Computed values

Q: What does r2SCAN give for AlCuGe2P4 [I-4]?
A: The theoretical smallest valence-to-conduction band separation at the same k-point is 1.27 eV.

Task: estimate the r2SCAN+rVV10 result for AlAgSeS [I2_12_12_1].
Answer: density ρ 4.54 g/cm^3, energy relative to competing phases 4 meV/atom and atomisation energy per atom 3.97 eV/atom

Task: estimate the r2SCAN result for the (110) facet of Th2Al16Cu12TlNaO48 [Cmmm] (remark: may be polar).
Answer: specific surface energy 1.60 J/m2

Q: What does r2SCAN give for Ga2CuMg [P4/mmm]?
A: The density ρ is 6.03 g/cm^3, the energy relative to competing phases is 130 meV/atom, the atomisation energy per atom is 2.88 eV/atom and the total DOS at the Fermi energy is 0.30 per eV per atom.

Q: What does r2SCAN+U give for MnMg7O8 [Fm-3m]?
A: The K_0 is 166 GPa.

Task: estimate the r2SCAN result for Y3SbO7 [Cmcm].
Answer: cell volume per atom 13.2 Å³ per atom

Task: estimate the r2SCAN+rVV10 result for the (015) facet of CuLa2N3 [Immm].
Answer: specific surface energy 1.31 J/m2

Task: estimate the HSE06+D3 result for UPb2O5 [Immm].
Answer: formation energy per atom -2.15 eV/atom

Q: What does PBE0 give for CaLi2O2 [P-3m1]?
A: The theoretical smallest valence-to-conduction band separation at the same k-point is 7.38 eV and the density ρ is 2.74 g/cm^3.

Task: estimate the the study of adsorption in HSE06 (starting from r2SCAN's structures) result for the (010) facet of ordered In0.75Al0.25N [Cm] (remark: at this coverage).
Answer: HSE06 adsorption energy of H -0.89 eV

Task: estimate the r2SCAN result for NiCu6Sn2 [P3m1].
Answer: shear modulus 34 GPa and Young modulus 96 GPa

Task: estimate the HSE06 result for La2W3O12 [P-421m].
Answer: theoretical bandgap energy 5.95 eV

Q: What does G0W0 from r2SCAN give for Li4O3H2 [I4/mmm]?
A: The theoretical lowest direct energy gap at the G0W0 level including spin–orbit interaction is 7.48 eV and the theoretical energy of the minimum direct gap above E_g in G₀W₀ with SO coupling is 0.00 eV.

Q: What does r2SCAN+U+rVV10 give for BiAsTe3 [C2/m]?
A: The density ρ is 6.91 g/cm^3 and the energy relative to competing phases is 28 meV/atom.

Q: What does r2SCAN give for BN2S2OF7 [P2_1/m]?
A: The electronic contribution to the dielectric constant from r2SCAN is 2.12.

Task: estimate the r2SCANh result for V7Ta8PaO40 [Cm].
Answer: net magnetization 0.00 μB per atom